According to r2SCAN+rVV10, a (100)-oriented copper(II) triflate surface in P-1 (terminated by CS over OF) has a computed surface band gap of 1.21 eV.
According to HSE, the fluorine-zinc pair (F<sub>i</sub>–Zn<sub>In</sub>) in bixbyite indium oxide in Ia-3 (remark: Zn_In–F_i(0) can rearrange into a lower defect; the host may rearrange around Zn_In–F_i(0); Zn_In–F_i can rearrange into a lower defect) has a net magnetic moment of the defect with charge 0 of 2 μB.
In the lab, IrSn2 (Fm-3m) shows a band gap of 0 eV (a metal, no gap). At the r²SCAN level, IrSn<sub>2</sub> in Fm-3m shows a computed energy band gap of 0.00 eV.
At the PBE0 level, the strontium-gallium pair (Sr<sub>Hf</sub>–Ga<sub>Hf</sub>) in HZO in Pc (an ordered alloy) (remark: the host may rearrange around Ga_Hf–Sr_Hf(-1)) shows a binding energy E<sub>b</sub> (positive if bound) for Ga<sub>Hf</sub> (q = -1) + Sr<sub>Hf</sub> (q = 0) ⇌ (Ga<sub>Hf</sub>–Sr<sub>Hf</sub>) (q = -1) of 1.32 eV.